r2SCAN + SOC gives C6H10N3O6PZn [P-1] a hole-band spin splitting of 0.00 meV, a valence-band spin-splitting strength α_v of 0.00 eV Å, a conduction-band spin splitting of 0.00 meV and a spin-splitting strength α in the conduction band of 0.00 eV Å. r2SCAN + SOC gives monoclinic AlNbO4 [C2/m] a hole-band spin splitting of 0.00 meV, a valence-band spin-splitting strength α_v of 0.00 eV Å, a conduction-band spin splitting of 0.00 meV and a spin-splitting strength α in the conduction band of 0.00 eV Å. r2SCAN + SOC gives Sn2Sr3 [P43212] a hole-band spin splitting of 28 meV and a conduction-band spin splitting of 6 meV. r2SCAN + SOC predicts that ordered Rb1.5Na0.5BeF4 [P-3m1] has a hole-band spin splitting of 0.00 meV, a valence-band spin-splitting strength α_v of 0.00 eV Å, a conduction-band spin splitting of 0.00 meV and a spin-splitting strength α in the conduction band of 0.00 eV Å. r2SCAN + SOC gives V2Ca3O8 [C2/m] a hole-band spin splitting of 0.00 meV, a valence-band spin-splitting strength α_v of 0.00 eV Å, a conduction-band spin splitting of 0.00 meV and a spin-splitting strength α in the conduction band of 0.00 eV Å. r2SCAN + SOC gives OsTe2 [Pnnm] a hole-band spin splitting of 0.00 meV, a valence-band spin-splitting strength α_v of 0.00 eV Å, a conduction-band spin splitting of 0.00 meV and a spin-splitting strength α in the conduction band of 0.00 eV Å. r2SCAN + SOC gives Cs2Ce2SnSe6 [C2/m] a hole-band spin splitting of 0.00 meV, a valence-band spin-splitting strength α_v of 0.00 eV Å, a conduction-band spin splitting of 0.00 meV and a spin-splitting strength α in the conduction band of 0.00 eV Å. r2SCAN + SOC gives TiLiKS3 [C2/c] a hole-band spin splitting of 0.00 meV, a valence-band spin-splitting strength α_v of 0.00 eV Å, a conduction-band spin splitting of 0.00 meV and a spin-splitting strength α in the conduction band of 0.00 eV Å. r2SCAN + SOC gives BaSrPdO3 [C2/m] a hole-band spin splitting of 0.00 meV, a valence-band spin-splitting strength α_v of 0.00 eV Å, a conduction-band spin splitting of 0.00 meV and a spin-splitting strength α in the conduction band of 0.00 eV Å. r2SCAN + SOC gives C2H6N2O [P212121] a hole-band spin splitting of 0.00 meV and a conduction-band spin splitting of 0.00 meV. r2SCAN + SOC predicts that PbTiO3 [R-3c] has a hole-band spin splitting of 0.00 meV, a valence-band spin-splitting strength α_v of 0.00 eV Å, a conduction-band spin splitting of 0.00 meV and a spin-splitting strength α in the conduction band of 0.00 eV Å. r2SCAN + SOC predicts that Cd2PbCs3Cl9 [P-3m1] has a hole-band spin splitting of 0.00 meV, a valence-band spin-splitting strength α_v of 0.00 eV Å, a conduction-band spin splitting of 0.00 meV and a spin-splitting strength α in the conduction band of 0.00 eV Å. r2SCAN + SOC gives GaScLi2Br6 [R3] a hole-band spin splitting of 11 meV, a valence-band spin-splitting strength α_v of 0.10 eV Å, a conduction-band spin splitting of 8 meV and a spin-splitting strength α in the conduction band of 0.06 eV Å. r2SCAN + SOC predicts that SrRb2P2O6 [C2/m] has a hole-band spin splitting of 0.00 meV, a valence-band spin-splitting strength α_v of 0.00 eV Å, a conduction-band spin splitting of 0.00 meV and a spin-splitting strength α in the conduction band of 0.00 eV Å. r2SCAN + SOC predicts that C5H7FO4 [P21/c] has a hole-band spin splitting of 0.00 meV, a valence-band spin-splitting strength α_v of 0.00 eV Å, a conduction-band spin splitting of 0.00 meV and a spin-splitting strength α in the conduction band of 0.00 eV Å. r2SCAN + SOC gives ZnIn2Te4 [I-42m] a hole-band spin splitting of 0.00 meV, a valence-band spin-splitting strength α_v of 0.14 eV Å, a conduction-band spin splitting of 0.00 meV and a spin-splitting strength α in the conduction band of 0.22 eV Å. r2SCAN + SOC gives Cd3PCl3 [Pnma] a hole-band spin splitting of 0.00 meV, a valence-band spin-splitting strength α_v of 0.00 eV Å, a conduction-band spin splitting of 0.00 meV and a spin-splitting strength α in the conduction band of 0.00 eV Å. r2SCAN + SOC predicts that SrMg3Br8 [R-3m] has a hole-band spin splitting of 0.00 meV, a valence-band spin-splitting strength α_v of 0.00 eV Å, a conduction-band spin splitting of 0.00 meV and a spin-splitting strength α in the conduction band of 0.00 eV Å. r2SCAN + SOC gives YB3O6 [Pca21] a hole-band spin splitting of 0.00 meV and a conduction-band spin splitting of 0.00 meV. r2SCAN + SOC predicts that AuAsF6 [Ia-3] has a hole-band spin splitting of 0.00 meV, a valence-band spin-splitting strength α_v of 0.00 eV Å, a conduction-band spin splitting of 0.00 meV and a spin-splitting strength α in the conduction band of 0.00 eV Å. r2SCAN + SOC predicts that BaPdTe [P-6m2] has a hole-band spin splitting of 0.00 meV, a valence-band spin-splitting strength α_v of 0.07 eV Å and a conduction-band spin splitting of 0.00 meV. r2SCAN + SOC predicts that CoAsTe [P213] has a hole-band spin splitting of 51 meV and a conduction-band spin splitting of 19 meV. r2SCAN + SOC gives ThS2Br2 [P-1] a hole-band spin splitting of 0.00 meV, a valence-band spin-splitting strength α_v of 0.00 eV Å, a conduction-band spin splitting of 0.00 meV and a spin-splitting strength α in the conduction band of 0.00 eV Å. r2SCAN + SOC predicts that TlInI2 [Amm2] has a hole-band spin splitting of 180 meV and a conduction-band spin splitting of 300 meV.